{"compound": "ThTaN3", "space_group": "Pm-3m", "method": "r²SCAN+rVV10", "theoretical density [g/cc]": 11.49, "energy relative to the most stable decomposition products [meV atom⁻¹]": 227, "atomization energy per atom [eV per atom]": 7.37}
{"compound": "rhombohedral KCuF₆", "space_group": "R3̄", "method": "r²SCAN", "theoretical density [g/cc]": 3.36, "energy relative to the most stable decomposition products [meV atom⁻¹]": 43, "atomization energy per atom [eV per atom]": 2.88}
{"compound": "K3AuSn4", "space_group": "Pmmn", "method": "r²SCAN", "theoretical density [g/cc]": 4.49, "energy relative to the most stable decomposition products [meV atom⁻¹]": -42, "atomization energy per atom [eV per atom]": 2.74}
{"compound": "monoclinic ordered Cs₀.₅Na₀.₅FeO₂", "space_group": "P2₁", "method": "r²SCAN", "theoretical density [g/cc]": 4.20, "atomization energy per atom [eV per atom]": 4.55}
{"compound": "Na2CuIr2S5", "space_group": "R3m", "method": "r²SCAN", "theoretical density [g/cc]": 6.00, "energy relative to the most stable decomposition products [meV atom⁻¹]": 103, "atomization energy per atom [eV per atom]": 4.16, "N(EF) [per eV per atom]": 0.41}
{"compound": "Ruddlesden-Popper Ba2PbO4", "space_group": "I4/mmm", "method": "r²SCAN", "theoretical density [g/cc]": 7.29, "energy relative to the most stable decomposition products [meV atom⁻¹]": -23, "atomization energy per atom [eV per atom]": 4.82, "measured": "density 7.34 g/cm³ (tetragonal)"}
{"compound": "tetragonal LiCaFeF₆", "space_group": "P4₂/m", "method": "r²SCAN", "theoretical density [g/cc]": 3.04, "energy relative to the most stable decomposition products [meV atom⁻¹]": 25, "atomization energy per atom [eV per atom]": 4.78}
{"compound": "EuCO3", "space_group": "Pmmn", "method": "r²SCAN+rVV10", "theoretical density [g/cc]": 6.27, "energy relative to the most stable decomposition products [meV atom⁻¹]": 71, "atomization energy per atom [eV per atom]": 6.10}